{"formula": "AuRb5Br4", "sg": "I4/mmm", "xc": "r²SCAN+rVV10", "electron effective mass in the ab plane [m0]": 0.36}